| formula | case | theory | remark | orders of magnitude by which uptake on Mo(110) is faster than on Si3N4 at 150 °C | orders of magnitude by which uptake on Mo(110) is faster than on Si3N4 at 250 °C | orders of magnitude by which uptake on Mo(110) is faster than on Si3N4 at 350 °C |
|---|---|---|---|---|---|---|
| Mo(110) (bare) against a-Si3N4 terminated by NH2 at 4.3 per nm² and NH at 4.3 per nm² | initial uptake of tricarbonyl(cycloheptatriene)molybdenum after the inhibitor bis(dimethylamino)dimethylsilane (100 Pa; a layer with a one-molecule gap in each cell wherever it stays), precursor at 10 Pa | transition-state theory on r2SCAN+rVV10 (no better than guessing on published processes) | this method missed its lab check on sticking probabilities; first steps on ideal surfaces, not a film's selectivity; one patch of a glass that a learned potential made; the slab has a lower form; this approach missed its lab check on selectivity; uptake on Mo(110) may be too high | 13.5 | 12.0 | 11.0 |